Computed values

ReWSe4 (P-6m2); rev-vdW-DF2; density of states within about 0.2 eV of the Fermi level: 0.583 states/eV per atom; spin polarisation near the Fermi level: 12.46 %; largest spin moment on one atom: 0.348 μB